First-principles data

HISS gives Sr2Ag (Pnnm) a density of states within about 0.2 eV of the Fermi energy of 0.649 states/eV per atom, a VRH shear modulus G of 7.23 GPa, an E_Hill of 18.95 GPa, a VRH Poisson's ratio of 0.310, a longitudinal sound speed in the polycrystalline material of 2.762 km/s and a polycrystalline transverse sound velocity of 1.449 km/s.

GLLB-SC gives TiSi3C4 (P3m1) a directionally averaged hole effective mass (harmonic mean) of 0.816 m0.

HSEsol gives Cu2HgSnSTe3 (Cm) (remark: doubtful) a theoretical electronic band gap of 0.45 eV.

DFT-r2SCAN gives pyrite TiO2 a lowest optical-branch frequency at the BZ center (negative for an imaginary mode) of -236.2 cm-1.

DFT-PBEsol predicts that Ta2V2WMo (P4mm) has a density of states within about 0.2 eV of the Fermi energy of 1.049 states/eV per atom, a VRH shear modulus G of 42.60 GPa, an E_Hill of 120.3 GPa, a single-crystal elastic constant C11 of 342.7 GPa, a single-crystal elastic constant C12 of 168.0 GPa and a single-crystal elastic constant C13 of 173.1 GPa.

DFT-HSE06 gives TiMnIr8 (P4/m) a ΔEf of -0.37 eV atom⁻¹.

DFT-HSE06 predicts that L12 ZrPt3 (Pm-3m) (+1.5% biaxial strain in the (001) plane, other dimensions held) (remark: without LO-TO splitting) has a highest Γ-point phonon frequency of 158 cm-1.

MS2 gives Ru2GeSi (Fm-3m) a density of states within about 0.2 eV of the Fermi energy of 0.176 states/eV per atom and a mean Fermi velocity ⟨vF⟩ of 9.235 10⁵ m/s.